Calculated properties

Calculations on Li<sub>5</sub>Br<sub>4</sub>F (R-3m) with vdW-DF2 yield a hole effective mass m<sub>h</sub>* harmonically averaged over directions of 1.225 m_0.
Calculations on MgZn<sub>4</sub>O<sub>5</sub> (I-4m2) with r2SCAN+rVV10 yield a hole effective mass m<sub>h</sub>* harmonically averaged over directions of 0.768 m_0.